DFT results

Within r2SCAN+rVV10, the reaction H* + H* → H2(g) (recombinative desorption) at neighbouring atoms of two dimers in one row (Si-H and Si-H) on otherwise clean Si(001)-2×1, with one Ge atom just under the site (2.36 nm² cell) (remark: not checked against measurements; a bare dimer is flat rather than buckled in some state; includes a rearrangement after desorption) is found to have a desorption energy of the gaseous product of -0.16 eV.
The band of the N-H stretch of weakly hydrogen-bonded NH2 bonded to Al and N (one mode per cell) at the reacting site after the step N2H4(g) → N2H3* + H* (at two bonded surface atoms (bare Al and bare N)) on clean AlN(10-10) (1.2 nm² cell) was studied in rev-vdW-DF2 (remark: the product may have lower forms), where its mean length of the stretching bonds equals 1.044 Å.
Within r2SCAN-D4//ωB97X-D3(BJ), the electron-induced dipolar dissociation of gaseous AlCl(NH2)2 into AlCl(NH2)⁺ and NH2⁻ (remark: not checked against measurements) is found to have a thermochemical threshold energy at 0 K of 11.21 eV.
perovskite-type SrTiO3 ((111) film clamped to the lattice of LaNiO3, space group C2/m, pseudocubic axes a ≤ b ≤ c, single domain at 0 K and fixed strain) was studied in LDA (remark: the same calculation in r2SCAN+rVV10 missed its lab check; functionals disagree over twofold along one direction; omits the quantum motion that keeps real SrTiO3 non-polar), where its mean static permittivity equals 169, its static permittivity normal to the film equals 203, its static permittivity along a equals 164, its static permittivity along b equals 171 and its static permittivity along c equals 171.
Within r²SCAN, an O atom (bonded to 1 In, 1 Ga and 2 Zn; 2.82 Å from the defect) at an O vacancy holding two H (charge +2; as one H on metal and a hydroxyl; the missing O was bonded to 2 In and 2 Zn; nearest metals Zn at 1.7 Å, Zn at 1.9 Å, In at 2.9 Å, In at 3.4 Å and Ga at 3.5 Å) in non-crystalline InGaZnO4 formed by cooling at 270 kelvin per picosecond (remark: such values missed their lab check; a learned potential made the glass; includes a lasting rearrangement of the glass) is found to have a quadrupole coupling C_Q of ¹⁷O of 1.24 MHz and a field-gradient asymmetry η of 0.42.
polar orthorhombic (Pca21) ZrO2 with Sr on 3.12% of the cation sites and compensating vacancies on 1.56% of the O sites ((111) film at +2% biaxial strain, one quasi-random Zr31SrO63 cell, single domain, axis 1 the long one and 3 along the polarization as counted from fluorite) was studied in r²SCAN (remark: not checked against measurements), where its piezoelectric constant e33 equals -1.37 C/m², its piezoelectric constant e31 equals -2.60 C/m², its piezoelectric constant e32 equals -2.16 C/m², its piezoelectric constant e15 equals -0.50 C/m² and its piezoelectric constant e24 equals 0.63 C/m².
the reaction Rh(C2H4)2(acac)* → Rh(C2H4)(acac)* + C2H4* on Rh(211) (acac: acetylacetonate) was studied in harmonic transition-state theory on rev-vdW-DF2 (remark: this method missed its lab check on barriers; DFT didn't follow the whole path), where its log10 of the forward rate constant in s⁻¹ (200 °C) equals 10.5, its log10 of the forward rate constant in s⁻¹ (300 °C) equals 11.1, its log10 of the forward rate constant in s⁻¹ (400 °C) equals 11.5, its log10 of the backward rate constant in s⁻¹ (300 °C, per site at unit coverages) equals -3.5 and its log10 of the reaction probability per collision from the gas (300 °C) equals 0.0.
An O atom (bonded to 2 In, 1 Ga and 1 Zn at 1.82 to 2.17 Å) in amorphous In-Ga-Zn oxide (In:Ga:Zn = 10:1:1) (defect-free, quenched sample 1) was studied in r²SCAN (remark: such values missed their lab check; a learned potential made the glass), where its quadrupole coupling C_Q of ¹⁷O equals -2.14 MHz and its field-gradient asymmetry η equals 0.62.